DFT results

hybrid DFT (HSE06) gives Ga on Hf's site next to interstitial H in HfZrO4 (Pc) (polar orthorhombic phase, Hf and Zr in alternate (001) planes, charge +1, spin 1/2, about C1 symmetry, nucleus: Zr with 7 O at 2.04 to 2.28 Å, 2.14 Å from the atom with the most spin) (remark: a lower, rearranged state exists; the sign means little, as η is near 1) a quadrupolar coupling constant of ⁹¹Zr of 14.5 MHz and an EFG asymmetry parameter η of 1. PBEsol on HSE06 geometries gives the (Nb_Zr–Sr_Zr) defect complex in monoclinic zirconia (P2₁/c) (charge -2, spin 1/2, about C1 symmetry, nucleus: Zr with 7 O at 2.06 to 2.27 Å, 3.41 Å from the atom with the most spin) (remark: not checked against measurements) a quadrupolar coupling constant of ⁹¹Zr of -22.4 MHz.